Simulation summary

When ε-TaN [P-62m] ((0001) biaxial strain, ε = +3%) is calculated with PET-OMat-S (machine-learned potential), the energy relative to the unstrained cell is 39.89 meV/atom and the mean in-plane stress, positive in tension is 17.87 GPa.
We ran r2SCAN+rVV10 on hexagonal GeSb4Te7 [P-3m1] ((0001) biaxial strain, ε = +1.2%) and found that its energy relative to the unstrained cell is 2.191 meV/atom and its mean in-plane stress, positive in tension is 0.919 GPa.
When Ga3P2N [Cmc2_1] (+0.8% [001] uniaxial strain) is calculated with MACE-MPA-0 (machine-learned potential), the energy relative to the unstrained cell is 0.502 meV/atom and the uniaxial stress, positive in tension is 1.144 GPa.
We ran DFT-LDA on GaAlN2 [R-3m] (+1% biaxial strain in the (0001) plane) and found that its energy relative to the unstrained cell is 3.335 meV/atom and its mean in-plane stress, positive in tension is 6.676 GPa.
We ran DFT-LDA on ZrTi2GeO8 [P2] (+1.5% [010] uniaxial strain) and found that its energy relative to the unstrained cell is 1.308 meV/atom and its uniaxial stress, positive in tension is 2.447 GPa.
We ran PET-MAD-S 1.6 (machine-learned potential) on ZrN [P63/mmc] (-3% biaxial strain in the (0001) plane) and found that its energy relative to the unstrained cell is 38.46 meV/atom and its mean in-plane stress, positive in tension is -17.78 GPa.
When SrPbTi2O6 [Pmm2] (+3.6% axial strain along [010] at fixed cross-section) is calculated with SevenNet-l3i5 (machine-learned potential), the energy relative to the unstrained cell is 8.324 meV/atom and the uniaxial stress, positive in tension is 5.067 GPa.
When ordered Sn0.5Ge0.5O [P4/nmm] ((001) biaxial strain, ε = +4.5%) is calculated with DFT-LDA, the energy relative to the unstrained cell is 37.90 meV/atom and the mean in-plane stress, positive in tension is 8.543 GPa.
When ZrO2 [Pca2_1] (ε_biax = -1.5% in the (001) plane, all other strains zero) is calculated with DFT-LDA, the energy relative to the unstrained cell is 9.172 meV/atom and the mean in-plane stress, positive in tension is -9.291 GPa.
When ordered In0.75Al0.25N [Pm] ((001) biaxial strain, ε = -3%) is calculated with PET-OMAD-S (machine-learned potential), the energy relative to the unstrained cell is 20.32 meV/atom and the mean in-plane stress, positive in tension is -7.736 GPa.
When wurtzite BeO [P6_3mc] (+1% [11-20] uniaxial strain) is calculated with MACE-MPA-0 (machine-learned potential), the energy relative to the unstrained cell is 0.719 meV/atom and the uniaxial stress, positive in tension is 3.225 GPa.
We ran GFN1-xTB (tight binding) on ordered GaP0.5As0.5 [Cm] ((001) biaxial strain, ε = +3%) and found that its energy relative to the unstrained cell is 13.42 meV/atom and its mean in-plane stress, positive in tension is 3.020 GPa.
We ran MACE-MPA-0 (machine-learned potential) on PtNiGa2 [P4/mmm] ((001) biaxial strain, ε = +1.2%) (remark: doubtful: it relaxed to a cell whose proportions differ from the given one's by over 8%) and found that its energy relative to the unstrained cell is 1.521 meV/atom and its mean in-plane stress, positive in tension is 1.575 GPa.
When RuCuAl [F-43m] (-3% biaxial strain in the (111) plane) is calculated with PET-MAD-S 1.6 (machine-learned potential), the energy relative to the unstrained cell is 3.127 meV/atom and the mean in-plane stress, positive in tension is -1.275 GPa.
We ran SevenNet-l3i5 (machine-learned potential) on In3AlO6 [R3] (-2.4% uniaxial strain along [0001]) and found that its energy relative to the unstrained cell is 3.923 meV/atom and its uniaxial stress, positive in tension is -4.350 GPa.
When AgCuAl2 [P-6m2] ((10-10) biaxial strain, ε = +1%) is calculated with EAM (force field), the energy relative to the unstrained cell is 1.274 meV/atom and the mean in-plane stress, positive in tension is 1.282 GPa.